DFT results

Q: What does r2SCAN give for the (110) surface of Zn8Se7S (space group F-43m) (ending in Zn4Se3S over Zn4Se4 and, on the other side, ending in Zn4Se4 over Zn4Se3S)?
A: The average surface energy is 0.43 J m⁻² and the average isotropic surface stress (positive = tensile) is 0.3 N/m.

Q: What does r2SCAN give for the (110) surface of ZnAlON (space group Pmc21) (ending in ZnAlON over ZnAlON)?
A: The ESS − EV (filled surface states) is 0.55 eV, the energy separation of unfilled surface states below the conduction-band bottom is 0.14 eV and the azimuthally averaged tensile surface stress is -1.4 N/m.

Task: estimate the HSE06 result for substitutional tin on the antimony site in BBaO4Sb (space group Pnma).
Answer: (+/-) CTL above the VBM 1.74 eV and (+/-) CTL below the CBM 3.10 eV

Task: estimate the r2SCAN result for the (10-1) facet of double perovskite CaMoO6Sr2 (top layer O, then O and O).
Answer: calculated band gap energy at the crystal face 1.75 eV

Task: estimate the r2SCAN with HSE06 band edges result for substitutional aluminum on the silicon site in BeP4Si2Zn (space group I-4) (Wyckoff site 2b, x = 0, y = 0, z = 0.5, growth conditions minimizing the defect formation energy).
Answer: E_form (EF at midgap) 0.18 eV

Q: What does r2SCAN give for the (011) facet of BaCuO4 (space group P-1) (top layer BaO, then O, from the bulk band edges)?
A: The E_vac − E_CBM is 3.63 eV.

Task: estimate the r2SCAN+rVV10 result for TiGeTe (space group P4/nmm).
Answer: relaxation strain of the exfoliated layer -0.5 %, bulk interlayer spacing 9.43 angstrom and minimum interatomic separation between neighbouring layers 3.88 angstrom

Q: What does r2SCAN+rVV10 with HSE06 band edges give for a hydrogen self-interstitial in Li2HPO3·H2O (space group P2_1/c) (chemical potentials set by the host's decomposition products)?
A: The E_form (EF at midgap) is 0.89 eV.

Q: What does r2SCAN give for Bi4Ta2O11 (space group P-1)?
A: The formation energy is -2.10 eV per atom.

Task: estimate the r2SCAN+rVV10 result for the (10-2) surface of NbS3-I (space group P-1) (ending in S over half a plane of S, S, S, half a plane of Nb, S, S, S, half a plane of S and S, from the bulk band edges).
Answer: ionization potential 4.83 eV

Q: What does r2SCAN+rVV10 give for Sn2WO5 (space group P21/c)?
A: The atomic volume is 16.4 Å³/atom.

Q: What does r2SCAN+rVV10 with HSE06 band edges give for H vacancy in CdC4N2H4Cl2 (space group C2/m) (in equilibrium with the phases into which the crystal would decompose)?
A: The E_form (EF at midgap) is 1.41 eV.